First-principles data

Within HSE06, the complex formed by Nb on the Zr site and an O interstitial in m-zirconia (charge 0, spin 1/2, about C1 symmetry, nucleus: O with 2 O at 2.03 to 2.31 Å and 3 Zr at 2.12 to 2.36 Å, part of the defect and with the most spin) (remark: this charge is never the stable one) is found to have an integrated p spin density inside the atomic PAW sphere of 0.505 electrons.

Within HSE06, the complex formed by a missing B atom and an interstitial H atom in c-boron nitride (charge -1, spin 1/2, about Cs symmetry, nucleus: N with 3 B at 1.52 to 1.53 Å, with the most spin) is found to have an integrated p spin density inside the atomic PAW sphere of 0.459 electrons.

Within HSE06, the complex formed by Be on the Al site and Be on the Al site in wurtzite aluminum nitride (charge -1, spin 1/2, about Cs symmetry, nucleus: N with 1 Be at 1.84 Å and 3 Al at 1.86 Å, 2.75 Å from the atom with the most spin) is found to have an integrated p spin density inside the atomic PAW sphere of 0.048 electrons.

Within HSE06, the complex formed by Si on the Hf site and Y on the Hf site in monoclinic hafnium oxide (charge 0, spin 1/2, about C1 symmetry, nucleus: O with 3 Hf at 2.12 to 2.16 Å and 1 O at 2.13 Å, with the most spin) (remark: a lower, rearranged state exists) is found to have an integrated p spin density inside the atomic PAW sphere of 0.430 electrons.

N on O's site next to Zn on Al's site in alpha-Al2O3 (R-3c) (charge -1, spin 1/2, about C1 symmetry, nucleus: O with 3 Al at 1.82 to 1.92 Å and 1 Zn at 1.96 Å, 2.9 Å from the atom with the most spin) was studied in HSE06, where its integrated p spin density inside the atomic PAW sphere equals 0.022 electrons.

Within HSE06, the complex formed by Mg on the Hf site and a missing O atom in HZO (HfZrO4) (Pc) (polar orthorhombic phase, Hf and Zr in alternate (001) planes, charge +1, spin 1/2, on the O site with 2 Hf and 1 Zr at a mean 2.11 Å, about C1 symmetry, nucleus: O with 1 Hf at 2.09 Å and 2 Zr at 2.09 to 2.15 Å, 2.62 Å from the atom with the most spin) (remark: this charge is never the stable one) is found to have an integrated p spin density inside the atomic PAW sphere of 0.025 electrons.